| Formula | Space group | Theory | Formation energy [eV/atom] |
|---|---|---|---|
| ordered Rb0.5Li0.5Cl | Cmcm, orthorhombic | DFT (r2SCAN) | -2.16 |